First-principles data

1. an extra Na atom in amorphous ZrO2, charge +1, mean over cells: DD-PBE0 on r²SCAN geometries (remark: not checked against measurements; a learned potential made the glass; a lower path may be missing) effective migration barrier over 10 Å, measured from the lowest site 3.03 eV
2. methylated amorphous SiO2 (a model of SiOCH), with 2.8 Si-CH3 and 1.4 OH per nm², reaction O-H* + Mo(MeCp)(CO)2(NO) → O-Mo(CO)2(NO)* + MeCpH (Mo(MeCp)(CO)2(NO) = dicarbonyl(methylcyclopentadienyl)(nitrosyl)molybdenum), 1.45 nm² cell, gas at 10 Pa: transition-state theory on optB88-vdW//r²SCAN+rVV10 (remark: r2SCAN+rVV10 missed its lab check on sticking probabilities; one patch of a glass that a learned potential made; the slab may have a lower form) Arrhenius activation energy of the surface reaction starting from the adsorbed state at 250 °C 1.22 eV, log10 of the forward rate constant from the adsorbed state (s⁻¹) at 250 °C 0.8, log10 of the reverse rate constant in s⁻¹ at 250 °C 8.2, log10 of the reaction probability at 250 °C -9.1
3. a-InGaZnO4 (cooling rate 270 K/ps), O atom (bonded to 2 In and 1 Ga; to 3 In and 1 Ga without the defect; 3.66 Å from the defect) at interstitial H (charge +1; as a hydroxyl; nearest metals Ga at 2.4 Å, Ga at 2.6 Å, In at 2.7 Å, In at 2.8 Å and Ga at 2.9 Å): r²SCAN (remark: not checked against measurements; a learned potential made the glass; without the cell's charged background, about 0.2 eV higher per unit of positive charge; with the core hole its sign may differ) initial-state ΔBE(O 1s) vs. the O mean in the defect-free film 0.50 eV, O 1s binding energy shift without final-state effects, relative to the same atom in the absence of the defect 0.28 eV
4. unsupported 12-cation-layer Hf0.5Zr0.5O2 (011) slab cleaved from the centrosymmetric orthorhombic Pbcn phase, indexed on a 4.9 × 5.7 × 5.2 Å cell, Hf and Zr in alternate planes, bare: one-shot HSE06 on r²SCAN+rVV10 orbitals and geometries (remark: this method missed its lab check; the k-mesh can miss a band edge) bulk-referenced ionization potential on the side with the higher vacuum level 8.80 eV, IP (bulk VBM, lower-vacuum-level side) 8.41 eV
5. amorphous In-Ga oxide (In:Ga = 2:1), O vacancy (charge +1; the missing O was bonded to 1 In and 2 Ga; nearest metals Ga at 1.8 Å, Ga at 2.1 Å, In at 2.3 Å, In at 3.1 Å and In at 3.5 Å): r²SCAN (remark: not checked against measurements; a learned potential made the glass; it may ionize in a larger cell; this form is never the stable one in HSE06) overall ESR hyperfine broadening from In, Ga and H nuclei (standard deviation σ) 109.8 mT, square root of the second central moment of the full EPR spectrum due to In, Ga and H hyperfine interactions without the nucleus contributing most 62.2 mT, spin delocalization (participation ratio, fraction of the ~180-atom cell) 0.048
6. non-polar Pbcn phase of Hf0.5Zr0.5O2 with 3.12% of the cations replaced by Sc and 3.12% by Ta, stress-free, one quasi-random Hf15Zr15ScTaO64 cell: r²SCAN+rVV10 mean Bader charge on Sc atoms 2.15 e, mean Bader charge on Hf atoms 2.74 e, mean Bader charge on Zr atoms 2.71 e, mean Bader charge on Ta atoms 3.06 e, mean Bader charge on O atoms -1.36 e
7. clean 2×1-reconstructed Si(001) surface, band of the antisymmetric Si-Cl stretch of Cl bonded to Si (one mode per cell) at the reacting site after the step SiH2Cl2(g) → SiHCl2* + H* (at neighbouring atoms of two dimers in one row (bare Ge and bare Ge)), 2.4 nm² cell: r²SCAN+rVV10 (remark: the product may have lower forms) bond length averaged over the stretching bonds 2.049 Å, Cartesian interatomic force constant along the bond 14.9 eV/Å²
8. AlOF in the amorphous phase, reaction Al* + 3 F* + 2 Hhfac(g) → Al vacancy + AlF(hfac)2(g) + 2 HF(g) at a top Al atom (originally bonded to 4 F and 2 O), in a rebuilt form of the surface, 1.39 nm² cell: HSE06-D3(BJ)//r²SCAN+rVV10 (remark: r2SCAN+rVV10 missed its lab check on which materials etch; one site of one small amorphous model) overall energy of reaction per atom etched 4.24 eV